Calculated properties

orthorhombic ordered Sn0.125Si0.875 (Pmm2)
functional: GW (G0W0 from PBEsol)
remark: doubtful: the step to a band edge, which was taken from another method's bands, may not hold here
calculated E_g: 0.7 eV

orthorhombic MnNbB2 (Amm2)
functional: DFT (r2SCAN)
remark: doubtful: it includes the strain energy of another functional's geometry
formation energy: -0.6 eV/atom